Computed values

Calculations on HfZrSi2O8 (I-4m2) with r²SCAN yield a strongest infrared line of 872 cm-1, a strongest infrared line's intensity of 4948 km/mol, a total infrared intensity of 11931 km/mol and a highest polar longitudinal frequency of 1105 cm-1.